Q: What does r2SCAN+D3(BJ) give for Sn2ZrS6 (P-3m1)?
A: The calculated lowest direct bandgap is 1.903 eV.

Task: estimate the DFT (LDA) result for PdSnSb2 (R3m) (on the lattice of NiSnSb2).
Answer: average nearest-neighbor distance ⟨d_NN⟩ 2.548 angstrom and Pd-site bond length averaged over the 4 nearest neighbours 2.491 angstrom

Task: estimate the r2SCAN+D3(BJ) result for ZrSSe (C2/m) (using the SnSSe cell parameters).
Answer: average nearest-neighbor distance ⟨d_NN⟩ 2.608 angstrom and Zr-site bond length averaged over the 6 nearest neighbours 2.631 angstrom

Q: What does DFT-PBE give for B2 FeCo (remark: without LO-TO splitting)?
A: The highest optical phonon frequency at Γ is 240 cm⁻¹.

Task: estimate the DFT-PBE result for cadmium zinc gallium oxide (CdZnGa₄O₈) (C2/m) (+1% isotropic strain within the (001) plane).
Answer: energy relative to the unstrained structure 1.917 meV/atom and average of the two in-plane principal stresses (tension taken as positive) 2.895 GPa

Task: estimate the DFT-PBE result for ruthenium nickel germanide (RuNiGe₂) (P2₁).
Answer: cell parameter a 4.756 angstrom, unit-cell parameter b 4.831 angstrom, cell parameter along the c axis 4.812 angstrom, ρ_calc 9.162 g/cm³, average nearest-neighbor distance ⟨d_NN⟩ 2.448 angstrom and angle between the a and c axes of the conventional cell 90.13 deg

Task: estimate the DFT (LDA) result for CsCl-type CsBr (Pm-3m) (at 3 GPa).
Answer: calculated band-gap energy 4.28 eV
Experimentally, CsBr (Pm-3m) at ambient pressure has a band gap of 7.3 eV.

Q: What does DFT-PBEsol give for LaIr3Ge2 (P6/mmm) (+1.5% uniaxial strain along [1-100])?
A: The cell parameter a is 5.692 angstrom, the cell parameter along the c axis is 3.787 angstrom, the ρ_calc is 13.57 g/cm³, the average nearest-neighbor distance ⟨d_NN⟩ is 2.627 angstrom, the min. Ir–1NN distance is 2.498 angstrom and the largest Ir–ligand distance in the first coordination shell is 2.846 angstrom.

Q: What does DFT-r2SCAN give for B8 MgTe (+2% isotropic strain within the (101̄0) plane)?
A: The harmonic mean of the directional hole effective masses is 0.394 m₀, the energy relative to the unstrained structure is 5.976 meV/atom and the average of the two in-plane principal stresses (tension taken as positive) is 1.764 GPa.

Q: What does GFN1-xTB (tight binding) give for SnSi₃C₂Ge₂ (Cm)?
A: The lowest zone-centre optic mode frequency (negative when imaginary) is 73.73 cm⁻¹.

Q: What does r2SCAN+D3(BJ) give for a sheet of TiSe2 (remark: doubtful)?
A: The density of electronic states g(E) within roughly 0.2 eV on either side of the Fermi level is 0.192 states/eV per atom.

Q: What does DFT-PBE give for monoclinic WO3 (P21/c)?
A: The calculated lowest direct bandgap is 1.210 eV.
Experimentally, it has a smallest direct gap of 3.5 eV (direct optical gap, photoelectrochemical).